Calculated properties

| crystal | space group | theory | electron effective mass [m_e] |
|---|---|---|---|
| tetragonal AlCuMg$_2$Se$_4$ | No. 121 | DFT-r2SCAN | 0.18 |